Crystal  Symmetry  Case  Functional  Remark  Result
4H-SiC  -  pair made of a sulfur-on-carbon substitution and a vanadium-on-silicon substitution, 4H polytype, charge 0, spin 3/2, on the quasi-cubic site of C and the quasi-cubic site of Si, about Cs symmetry, nucleus: V with 4 C at 2.02 to 2.49 Å and 1 S at 2.30 Å, part of the defect and with the most spin  HSE  not checked against measurements; the sign means little, as η is near 1  vanadium-51 quadrupolar coupling C$_Q$ 7.77 MHz; electric field gradient asymmetry parameter 0.99
α-Al2O3  R-3c  vanadium (V, which isn't a vacancy) on Al's site, charge 0, spin 1, about C3 symmetry, nucleus: V with 6 O at 1.94 to 2.03 Å, part of the defect and with the most spin  PBEsol on HSE06 geometries  not checked against measurements  vanadium-51 quadrupolar coupling C$_Q$ -9.13 MHz
β-Ga$_2$O$_3$  C2/m, No. 12  vanadium-on-gallium substitution, charge +1, spin 1/2, on the Ga site with 6 O at a mean 2.00 Å, about Cs symmetry, nucleus: V with 6 O at 1.87 to 2.07 Å, part of the defect and with the most spin  HSE  not checked against measurements  vanadium-51 quadrupolar coupling C$_Q$ -7.55 MHz; electric field gradient asymmetry parameter 0.11
monoclinic ZrO$_2$  P2$_1$/c, No. 14  vanadium-on-zirconium substitution, charge +2, spin 1/2, about C1 symmetry, nucleus: V with 6 O at 1.71 to 2.35 Å, part of the defect, 2.86 Å from the atom with the most spin  PBEsol on HSE06 geometries  not checked against measurements; a lower, rearranged state exists  vanadium-51 quadrupolar coupling C$_Q$ -4.04 MHz